Computed values

- N(ads) layer on Si/Ti-terminated TiSi$_{2}$(131) (C54 structure with a < b < c), in-plane cell area 1.11 nm²: optB88-vdW//rev-vdW-DF2 (remark: not checked against measurements; lies above a mixture of thinner and denser layers in rev-vdW-DF2) integral formation energy per adsorbate at 5.4 nm⁻², referred to gaseous N$_{2}$ -1.31 eV
- SiCl adlayer on the Mo/Si-terminated (110) surface of tetragonal MoSi$_{2}$, in-plane cell area 1.25 nm²: r2SCAN+rVV10//rev-vdW-DF2 (remark: not checked against measurements; at best metastable in rev-vdW-DF2) Ē_f per adsorbate (θ = 8.8 nm⁻², zero of energy: SiH$_{4}$(g), HCl(g), H$_{2}$(g)) -1.32 eV
- Cl adatom overlayer on Co/Si-terminated CoSi$_{2}$(110), in-plane cell area 1.21 nm²: r2SCAN+rVV10//rev-vdW-DF2 (remark: not checked against measurements; lies above a mixture of thinner and denser layers in rev-vdW-DF2) integral formation energy per adsorbate at 12.4 nm⁻², referred to gaseous Cl$_{2}$ -1.59 eV
- N(CH$_{3}$)$_{2}$ adlayer on Si-terminated NbSi$_{2}$(10$\bar{1}$2), in-plane cell area 1.53 nm²: rev-vdW-DF2 (remark: not checked against measurements; the surface itself rearranges; a forced packing, past saturation) Ē_f per adsorbate (θ = 6.5 nm⁻², zero of energy: CH$_{4}$(g), NH$_{3}$(g), H$_{2}$(g)) 1.77 eV, Ē_f per adsorbate (θ = 7.2 nm⁻², zero of energy: CH$_{4}$(g), NH$_{3}$(g), H$_{2}$(g)) 2.19 eV
- atomic Zr(ads) layer on ZrSi$_{2}$(021) (Si-term., c < a < b), in-plane cell area 0.92 nm²: RPBE//rev-vdW-DF2 (remark: not checked against measurements) ΔE$_{f}$ per adsorbate at 1.1 nm^-2 vs. Zr(s), mean -0.44 eV
- P adlayer on the Ru(0001) surface, in-plane cell area 1.02 nm²: r2SCAN+rVV10//rev-vdW-DF2 adlayer formation energy per adsorbate at 1.0/nm², with gaseous PH$_{3}$ and H$_{2}$ as reference states -2.41 eV, adlayer formation energy per adsorbate at 3.9/nm², with gaseous PH$_{3}$ and H$_{2}$ as reference states -2.30 eV, adlayer formation energy per adsorbate at 5.9/nm², with gaseous PH$_{3}$ and H$_{2}$ as reference states -2.12 eV, adlayer formation energy per adsorbate at 7.9/nm², with gaseous PH$_{3}$ and H$_{2}$ as reference states -2.07 eV, adlayer formation energy per adsorbate at 9.8/nm², with gaseous PH$_{3}$ and H$_{2}$ as reference states -1.91 eV, adlayer formation energy per adsorbate at 11.8/nm², with gaseous PH$_{3}$ and H$_{2}$ as reference states -1.74 eV
- B adlayer on the Cu(111) surface, in-plane cell area 0.9 nm²: RPBE//rev-vdW-DF2 (remark: lies above a mixture of thinner and denser layers in rev-vdW-DF2) adlayer formation energy per adsorbate at 17.7/nm², with gaseous BH$_{3}$ and H$_{2}$ as reference states -0.50 eV, adlayer formation energy per adsorbate at 22.2/nm², with gaseous BH$_{3}$ and H$_{2}$ as reference states -0.53 eV
- CH$_{2}$CHCH$_{2}$ overlayer on CoAl(110) with both Al and Co exposed, in-plane cell area 0.91 nm²: RPBE//rev-vdW-DF2 (remark: not checked against measurements) adlayer formation energy per adsorbate at 1.1/nm², with gaseous CH$_{4}$ and H$_{2}$ as reference states 3.09 eV, adlayer formation energy per adsorbate at 2.2/nm², with gaseous CH$_{4}$ and H$_{2}$ as reference states 3.15 eV, adlayer formation energy per adsorbate at 3.3/nm², with gaseous CH$_{4}$ and H$_{2}$ as reference states 3.28 eV, adlayer formation energy per adsorbate at 4.4/nm², with gaseous CH$_{4}$ and H$_{2}$ as reference states 3.36 eV, adlayer formation energy per adsorbate at 6.6/nm², with gaseous CH$_{4}$ and H$_{2}$ as reference states 4.28 eV
- an adlayer of HCOO on Mo(110), 1.12 nm² cell: RPBE//rev-vdW-DF2 (remark: lies above a mixture of thinner and denser layers in rev-vdW-DF2) Ē_f per adsorbate (θ = 5.3 nm⁻², zero of energy: H$_{2}$O(g), CH$_{4}$(g), H$_{2}$(g)) 1.09 eV, Ē_f per adsorbate (θ = 8.9 nm⁻², zero of energy: H$_{2}$O(g), CH$_{4}$(g), H$_{2}$(g)) 1.69 eV
- an adlayer of atomic Br on Si-terminated Mo5Si3(110), 1.01 nm² cell: rev-vdW-DF2 (remark: not checked against measurements; the surface itself rearranges; at best metastable in rev-vdW-DF2) integral formation energy per adsorbate at 10.9 nm⁻², referred to gaseous Br$_{2}$ -1.06 eV
- an adlayer of SiCl on Si-terminated TaSi2(10-12), 1.53 nm² cell: rev-vdW-DF2 (remark: not checked against measurements; the surface itself rearranges) Ē_f per adsorbate (θ = 5.2 nm⁻², zero of energy: SiH$_{4}$(g), HCl(g), H$_{2}$(g)) -1.54 eV, Ē_f per adsorbate (θ = 6.5 nm⁻², zero of energy: SiH$_{4}$(g), HCl(g), H$_{2}$(g)) -1.44 eV, Ē_f per adsorbate (θ = 10.5 nm⁻², zero of energy: SiH$_{4}$(g), HCl(g), H$_{2}$(g)) -1.04 eV, Ē_f per adsorbate (θ = 11.1 nm⁻², zero of energy: SiH$_{4}$(g), HCl(g), H$_{2}$(g)) -0.97 eV
- an adlayer of atomic P on Ni/Si-terminated NiSi(010) (axes b < a < c), 1.16 nm² cell: r2SCAN+rVV10//rev-vdW-DF2 (remark: not checked against measurements) adlayer formation energy per adsorbate at 14.7/nm², with gaseous PH$_{3}$ and H$_{2}$ as reference states -0.59 eV
- cyclopentadienyl on the Ni(111) surface, in-plane cell area 1.32 nm²: r2SCAN+rVV10//rev-vdW-DF2 (remark: not checked against measurements; its magnetic state may differ from rev-vdW-DF2's) adlayer formation energy per adsorbate at 2.3/nm², with gaseous CH$_{4}$ and H$_{2}$ as reference states 4.87 eV
- NH$_{2}$(ads) on Rh(211), in-plane cell area 1.07 nm²: RPBE//rev-vdW-DF2 (remark: the surface itself rearranges; lies above a mixture of thinner and denser layers in rev-vdW-DF2) adlayer formation energy per adsorbate at 13.1/nm², with gaseous NH$_{3}$ and H$_{2}$ as reference states 0.66 eV
- adsorbed P atoms on the Si-terminated IrSi(011) facet (b < a < c setting), in-plane cell area 1.57 nm²: optB88-vdW//rev-vdW-DF2 (remark: not checked against measurements) adlayer formation energy per adsorbate at 0.6/nm², with gaseous PH$_{3}$ and H$_{2}$ as reference states -0.64 eV, adlayer formation energy per adsorbate at 5.1/nm², with gaseous PH$_{3}$ and H$_{2}$ as reference states -0.85 eV, adlayer formation energy per adsorbate at 7.6/nm², with gaseous PH$_{3}$ and H$_{2}$ as reference states -0.85 eV, adlayer formation energy per adsorbate at 10.2/nm², with gaseous PH$_{3}$ and H$_{2}$ as reference states -0.85 eV, adlayer formation energy per adsorbate at 10.8/nm², with gaseous PH$_{3}$ and H$_{2}$ as reference states -0.81 eV, adlayer formation energy per adsorbate at 15.3/nm², with gaseous PH$_{3}$ and H$_{2}$ as reference states -0.58 eV
- an adlayer of Me-amd on Al/Rh-terminated RhAl(110), 1.01 nm² cell, Me-amd: N,N'-dimethylacetamidinate: rev-vdW-DF2 (remark: not checked against measurements; a forced packing, past saturation) Ē_f per adsorbate (θ = 4.9 nm⁻², zero of energy: CH$_{4}$(g), NH$_{3}$(g), H$_{2}$(g)) 4.46 eV
- an adlayer of atomic Al on Ir(211), 1.09 nm² cell: r2SCAN+rVV10//rev-vdW-DF2 (remark: not checked against measurements) ΔE$_{f}$ per adsorbate at 16.4 nm^-2 vs. Al(s), mean -1.22 eV
- adlayer of PtCp on Pt(111), in-plane cell area 1.29 nm²: rev-vdW-DF2 (remark: not checked against measurements; lies above a mixture of thinner and denser layers in rev-vdW-DF2) integral formation energy per adsorbate at 1.6 nm⁻², Pt(s)/CH$_{4}$(g)/H$_{2}$(g) references 5.19 eV, integral formation energy per adsorbate at 2.3 nm⁻², Pt(s)/CH$_{4}$(g)/H$_{2}$(g) references 5.14 eV, integral formation energy per adsorbate at 3.9 nm⁻², Pt(s)/CH$_{4}$(g)/H$_{2}$(g) references 5.58 eV
- adsorbed C$_{2}$H$_{5}$ on the Al-terminated (001) surface of θ-CuAl$_{2}$, in-plane cell area 1.46 nm²: r2SCAN+rVV10//rev-vdW-DF2 (remark: not checked against measurements; the surface itself rearranges) adlayer formation energy per adsorbate at 10.3/nm², with gaseous CH$_{4}$ and H$_{2}$ as reference states 1.91 eV
- CH$_{3}$CH(CH$_{2}$)CH$_{3}$ overlayer on NiAl(110) with both Al and Ni exposed, in-plane cell area 0.94 nm²: optB88-vdW//rev-vdW-DF2 (remark: not checked against measurements; the surface itself rearranges; at best metastable in rev-vdW-DF2; a forced packing, past saturation) adlayer formation energy per adsorbate at 7.5/nm², with gaseous CH$_{4}$ and H$_{2}$ as reference states 4.49 eV
- Si-terminated TiSi(210) (lattice parameters b < c < a) covered with atomic iodine, in-plane cell area 0.97 nm²: RPBE//rev-vdW-DF2 (remark: not checked against measurements) integral formation energy per adsorbate at 8.2 nm⁻², referred to gaseous I2 -0.57 eV
- F-adsorbed RuSi(110) (CsCl-type, mixed Ru/Si termination), in-plane cell area 0.97 nm²: rev-vdW-DF2 (remark: not checked against measurements; the surface itself rearranges) integral formation energy per adsorbate at 12.3 nm⁻², referred to gaseous F$_{2}$ -3.28 eV
- Cl adatom overlayer on N/Ti-terminated TiN(100), in-plane cell area 1.07 nm²: r2SCAN+rVV10//rev-vdW-DF2 (remark: not checked against measurements; at best metastable in rev-vdW-DF2; a forced packing, past saturation) integral formation energy per adsorbate at 12.1 nm⁻², referred to gaseous Cl$_{2}$ -1.76 eV
- Al* on Al/Ir-terminated IrAl(110), in-plane cell area 1.02 nm²: optB88-vdW//rev-vdW-DF2 (remark: not checked against measurements; lies above a mixture of thinner and denser layers in rev-vdW-DF2) ΔE$_{f}$ per adsorbate at 5.9 nm^-2 vs. Al(s), mean -0.62 eV, ΔE$_{f}$ per adsorbate at 7.8 nm^-2 vs. Al(s), mean -0.54 eV
- an adlayer of atomic O on Al-terminated γ-TiAl(110), 1.37 nm² cell: r2SCAN+rVV10//rev-vdW-DF2 (remark: not checked against measurements; the slab's lower magnetic state isn't used) integral formation energy per adsorbate at 0.7 nm⁻², referred to gaseous O$_{2}$ -4.57 eV
- atomic C adlayer on Si-terminated NiSi$_{2}$(111), in-plane cell area 1.15 nm²: rev-vdW-DF2 (remark: not checked against measurements; the surface itself rearranges; lies above a mixture of thinner and denser layers in rev-vdW-DF2; may be far too high, as forms that rebuild the surface were set aside) adlayer formation energy per adsorbate at 5.2/nm², with gaseous CH$_{4}$ and H$_{2}$ as reference states 2.69 eV
- C/RhSi(011) with Si termination (MnP-type, b < a < c setting), in-plane cell area 1.58 nm²: rev-vdW-DF2 (remark: not checked against measurements; the surface itself rearranges; lies above a mixture of thinner and denser layers in rev-vdW-DF2) adlayer formation energy per adsorbate at 5.1/nm², with gaseous CH$_{4}$ and H$_{2}$ as reference states 2.98 eV, adlayer formation energy per adsorbate at 7.6/nm², with gaseous CH$_{4}$ and H$_{2}$ as reference states 3.00 eV